Formula; Case; Theory; Remark; Reactive adsorption energy E_ads vs. gas-phase adsorbate (more negative = stronger binding) [eV]
SF4 adsorbate on a hydroxylated monoclinic HfO2(-111) surface with terminal and bridging OH coverages of 2.3 and 2.3 per nm², respectively; coverage 0.76 per nm², reacted: split into SF3 (on O) and F (on Hf), 1 S-F bond opened; HSE06-D3//r²SCAN+rVV10; "not checked against measurements; other products may be lower"; -1.54
hexafluoroacetylacetone (enol) adsorbed on α-cristobalite SiO2(101) with 2.4 OSiMe3 and 2.4 OH per nm²; coverage 0.61 per nm², reacted: C6H5O2F6 (with CH3 from the surface, on Si), 1 O-H bond opened and 1 O-H bond formed; RPBE-D3//r²SCAN+rVV10; "not checked against measurements; one of several forms of this termination; other products may be lower"; -1.14
bare m-WO3(001) with adsorbed SiH4; coverage 0.92 per nm², reacted: split into SiH3 (on O) and H (on O), 1 Si-H bond opened; rev-vdW-DF2//r²SCAN+rVV10; "not checked against measurements; electrons probably enter the slab's conduction band, so it's sensitive to the cell and method; other products may be lower"; -1.65
F2 on mono-H-terminated Ge(100)-(2×1), both dimer atoms carrying one H each; coverage 0.78 per nm², reacted: split into HF (with H from the surface, unbound) and F (on Ge), 1 F-F bond opened; r²SCAN+rVV10; not checked against measurements; -6.57
WF6 on hydroxylated β-Ga2O3(010) with 5.8 μ1-OH and 5.8 bridging OH per nm²; coverage 0.73 per nm², reacted: WOF6 (with O from the surface, on Ga); r²SCAN+rVV10; "not checked against measurements; other products may be lower"; -1.77
AlHMe2 adsorbed on bare Si(100), with buckled dimers (p(2×2)); coverage 0.85 per nm², reacted: split into AlCH4 (on Si) and CH3 (on Si), 1 Al-C bond opened; r²SCAN+rVV10; "this method missed its lab check; counts from the monomer, though the vapour can be largely dimers; other products may be lower"; -3.10
MoO2Cl2 adsorbed on Si0.5Ge0.5(100) with OH on the Si and H on the Ge of each dimer, on alternate sides of the row; coverage 0.82 per nm², reacted: split into MoOCl2 (on Ge and H) and O (on Ge and Si), 1 Mo-O bond opened; ωB97M-V//r²SCAN+rVV10; "not checked against measurements; one random arrangement of the alloy; other products may be lower"; -1.73
Sn(NMe2)4 adsorbed on bare cubic TaN(100), distorted; coverage 0.65 per nm², reacted: split into SnC6H18N3 (on Ta) and C2H6N (on Ta), 1 Sn-N bond opened; vdW-DF2; "the same calculation in r2SCAN+rVV10 missed its lab check; the thin slab distorts; the surface is metastable, as it has a lower form; other products may be lower"; -5.25
Cl2 on the bare iridium (111) surface; coverage 0.98 per nm², reacted: split into 2 × Cl (on Ir), 1 Cl-Cl bond opened; RPBE; the same calculation in r2SCAN+rVV10 missed its lab check; -2.49
H2O on the bare titanium (0001) surface; coverage 0.84 per nm², reacted: split into O (on Ti) and 2 × H (on Ti), 2 O-H bonds opened; rev-vdW-DF2; "the same calculation in r2SCAN+rVV10 missed its lab check; the program warned about an electronic state; other products may be lower"; -5.74
bare rutile TiO2(110) with atomic N adsorbed; coverage 0.87 per nm², reacted: NO (with O from the surface, on Ti); rev-vdW-DF2//r²SCAN+rVV10; "not checked against measurements; depends on the slab's thickness; other products may be lower"; -1.82
Ta(NtBu)(NEt2)3 adsorbed on amorphous Al2O3 with 7.2 OH per nm²; coverage 0.45 per nm², reacted: TaC16H41N4 (with H2 from the surface, on O); HSE06-D3//r²SCAN+rVV10; "not checked against measurements; one small patch, and a learned potential made the glass; the surface is metastable, as it has a lower form; other products may be lower"; -2.16